Simulation summary

[r2SCAN] cubic CoSi2 (cobalt silicide) (space group Fm-3m, #225), B_i diffusion, B on a Co site with the Co atom pushed out at rest, highest saddle for 3D diffusion, B coordinated by 2 Co and 3 Si, host Si displaced from lattice sites (remark: rough, from a coarse k-mesh): trace of the relaxation volume tensor = 10.9 Å3
[PBEsol on r2SCAN+rVV10 geometries] unsupported (0001) nanosheet of 7 cation layers taken from the wurtzite polymorph of AlN (P6_3mc), 2×2 lateral cell, 3 adsorbed OH⁻ on the positive polar face and 3 H⁺ on the negative one, 1 Y on Al sites per 33 Å² in the first cation layer of the negative face (remark: not checked against measurements; includes a lasting rearrangement of the host; sensitive to the arrangement of H): Δ[E_vac(+P face) − E_vac(−P face)] on doping = 1.79 eV
[PBEsol on rescaled r2SCAN geometries] an extra He atom in amorphous W2N, in one cell, at the highest saddle of the easiest endless path, with nearby atoms W 1.74, N 1.86, N 1.98 Å away, without zero-point energy (remark: not checked against measurements; for H in metallic glasses such barriers are mostly above the measured ones; a learned potential made the glass): permeation barrier per He atom with respect to He gas = 4.33 eV, diffusion barrier = 3.53 eV
[r2SCAN] amorphous multicomponent oxide with In, Ga and Zn cations in a mole ratio of 10:1:1, In atom (bonded to 6 O; to 5 O without the defect; 2.72 Å from the defect) at interstitial H (charge -1; as a hydroxyl; nearest metals Ga at 2.4 Å, In at 2.6 Å, In at 2.7 Å, In at 2.7 Å and In at 3.2 Å) (remark: not checked against measurements; a learned potential made the glass; metals trap two of the electrons, and in HSE06 such forms are almost never as stable as charge +1; includes a lasting rearrangement of the glass; without the cell's charged background, about 0.2 eV higher per unit of positive charge; with the core hole its sign may differ): initial-state contribution to the In 1s binding energy shift from the average over In atoms in the defect-free film = 0.02 eV, initial-state indium 1s core-electron binding energy minus that of the same atom without the defect = 0.14 eV
[BEEF-vdW on rev-vdW-DF2 geometries] α-quartz SiO2(0001) with a surface concentration of geminal silanols of 9.7 × 10¹⁴ cm⁻², ordered monolayer of the aminosilane C10H12F5NSi (O-H* + R-SiMe2(NMe2) → O-SiMe2R* + HNMe2, R = pentafluorophenyl), 2-molecule cell, 2.44 molecules/nm² (remark: this kind of calculation missed its lab check; such changes were mostly too negative): ΔΦ (vacuum level shift, no band bending) = -0.08 eV
[DD-PBE0 on HSE06 geometries] cubic Y2O3, Hf_Y-F_O pair, charge -2, spin 1, on the Y site with 6 O at a mean 2.28 Å, about C1 symmetry, nucleus: Y with 6 O at 2.23 to 2.39 Å, 3.8 Å from the atom with the most spin (remark: hardly checked against measurements for such a metal; the orbital term is left out, and may be large; the isotropic part lacks core polarization): ⁸⁹Y isotropic hyperfine coupling constant = -11.7 MHz, axial component b of the ⁸⁹Y hyperfine tensor (where A∥ = a + 2b) = -1.48 MHz
[harmonic transition-state theory on RPBE//rev-vdW-DF2] hydrogen loss from adsorbed HCOOH (HCOOH* → HCOO* + H*) on the Rh(211) slab carrying 1.7 preadsorbed C5H4Me groups per nm², slab cell with a surface area of 1.78 nm² (remark: the layer has a lower arrangement that the search missed): log₁₀ of the forward rate constant kf (s⁻¹) at 200 °C = 12.1, log₁₀ of the forward rate constant kf (s⁻¹) at 300 °C = 12.3, log₁₀ of the forward rate constant kf (s⁻¹) at 400 °C = 12.4, log10 kb (s⁻¹ per site, unit coverages) at 300 °C = 2.6
[DD-PBE0 on HSE06 geometries] rutile GeO2, V_O-Al_Ge pair, charge 0, spin 1/2, about C2v symmetry, nucleus: Ge with 6 O at 1.87 to 1.91 Å, 3.42 Å from the atom with the most spin, mean of 4 alike (remark: this charge is never the stable one; the isotropic part lacks core polarization): isotropic hyperfine coupling A_iso of the ⁷³Ge nucleus = -12.2 MHz, ⁷³Ge anisotropic hf coupling A_aniso (A∥ = A_iso + 2A_aniso) = -0.30 MHz
[r2SCAN] ZrSi2 (space group Cmcm), C49 structure, axes c < a < b, in shear on (100) along [001], other stresses relaxed (remark: past the first instability in r2SCAN): true shear stress τ at γ = 14% = 14.7 GPa, true shear stress τ at γ = 17.5% = 16.7 GPa, true shear stress τ at γ = 21% = 17.9 GPa, true shear stress τ at γ = 24.5% = 18.2 GPa, true shear stress τ at γ = 28% = 17.7 GPa
[ωB97X-D3(BJ)] gas-phase reaction of Ru(PF3)4 with H2 giving the oxidative-addition product RuH2(PF3)4: Hirshfeld atomic charge on ruthenium in reactant 1 = -0.05 e, interatomic distance of the second reactant's H–H bond involved in the reaction = 0.76 angstrom, second-reactant H–H Mayer bond order for the bond that reacts = 1.00
[PBEsol ΔSCF on r2SCAN+rVV10 geometries] hydroxyl-covered hexagonal La2O3(0001) bearing 10.0 OH groups per square nanometer, Cl atom (in Cl3Ti; bonded to Ti, and to La of the surface; accepting 2 H bonds from O; one of 2 alike) of the adsorbed product of the step O-H* + TiCl4 → O-TiCl3* + HCl, adsorbate coverage of 0.83 per nm² (remark: its lab check passed, but had no case like this; one of several forms of this termination; the surface is metastable, as it has a lower form; the product may have lower forms; a little less sure, as it converged slowly): Cl 2p3/2 core ionization energy (relative to the vacuum level of the surface with no adsorbate, calibrated using one experimental peak) = 202.03 eV
[PBEsol ΔSCF on r2SCAN+rVV10 geometries] pristine RuAl (110) facet, surface Al atom (bonded to 6 Ru and 2 Al, and to C and Pt of the adsorbate; 0.2 Å above the adsorbate-free surface's top heavy atom) beside intact adsorbed Pt(MeCp)Me3, adsorbate coverage of 1.00 per nm² (remark: its lab check passed, but had no case like this; partly dissociated, with a bond stretched by over 18%; at best metastable, as a reacted form is lower): Al 2p3/2 chemical shift referenced to the substrate's own Al 2p3/2 line = 0.83 eV
[HSE06] monoclinic Ga2O3, Si_Ga-Ca_Ga pair, charge +1, spin 1/2, on the Ga site with 4 O at a mean 1.84 Å and the Ga site with 6 O at a mean 2.00 Å, about C1 symmetry, nucleus: Ga with 4 O at 1.81 to 1.91 Å, 1.91 Å from the atom with the most spin: ⁶⁹Ga quadrupole coupling constant = 38.0 MHz, quadrupolar asymmetry parameter ηQ = 0.17, local spin population from Voronoi analysis = -0.005 electrons, net s-electron spin within the atom's projector augmented-wave sphere = -0.004 electrons, Np↑ − Np↓ in the atom's PAW sphere = -0.009 electrons, integrated d spin density inside the atomic PAW sphere = 0.005 electrons
[optB88-vdW on rev-vdW-DF2 geometries] adsorbate-free GaN(10-10), ordered monolayer of the carboxylic acid C7H5F9O2 (R-COOH → RCOO* + H*, R = 1H,1H,2H,2H-perfluorohexyl, H* on a surface anion) (remark: not checked against measurements; a small difference, which magnifies errors): grafting energy per additional molecule between grafting densities of 2.03 and 2.43 nm⁻² (negative = favourable) = -3.6 eV, grafting energy per additional molecule between grafting densities of 2.43 and 3.04 nm⁻² (negative = favourable) = -4.7 eV
[r2SCAN + Kubo-Greenwood on PBEsol geometries] tetragonal Cu-Al compound CuAl2 (space group I4/mcm, #140), random distribution of Pt on the Cu sublattice, concentration 36% on the copper sublattice, 11.9 per 100 sites overall, frozen ions, orientationally averaged: residual resistivity ρ0 = 17.7 uOhm cm, residual resistivity per unit defect concentration = 1.5 μΩ cm per % of sites
[r2SCAN+rVV10] bare Ge(100), with buckled dimers (p(2×2)), band of the antisymmetric deformation of CH3 bonded to Si (mixed with the umbrella of CH3 bonded to N; 6 modes per cell) at the reacting site after the step SiMe3(NMe2) → SiMe3* + NMe2*, 1.3 nm² cell (remark: not checked against measurements; the product may have lower forms): infrared intensity per cell for polarization perpendicular to the surface = 4.6 km/mol